Simulation summary

Within DFT (r2SCAN), Ag_Bi (9-fold site) in monoclinic Bi₃Sr₂ in C2/m, No. 12 (1 out of 15) is found to have a substitution energy E_sub of 0.26 eV.
Si substituting for Nb in cubic perovskite BaNbO3 in Pm-3m (1 in 7) was studied in MACE-MPA-0 (machine-learned potential), where its substitution energy E_sub equals 1.47 eV.
Within DFT (PBEsol), a vanadium dopant on a Ni site in epsilon-FeSi-type NiSi (1 out of 16) is found to have a substitution energy E_sub of -0.66 eV.
N_S (site 2 of 4) in trigonal TiHfS₂Se₂ in P3m1, No. 156 (1 out of 12) was studied in r2SCAN+D3(BJ) (remark: doubtful), where its substitution energy E_sub equals 1.24 eV.